decomposition of SiH3N(CH3)2* to N(CH3)2* + SiH3* on CH2CHCH2-covered Ni/Si-terminated NiSi(111) at 1.7 CH2CHCH2/nm², 1.16 nm² cell by rev-vdW-DF2 → N–Si distance in the transition state, breaking bond 2.50 Å, magnitude of the TS imaginary frequency with the slab atoms held fixed 170 cm-1, q_ads(TS), net Bader charge -0.62 e, zero-point energy correction to the forward activation energy -0.03 eV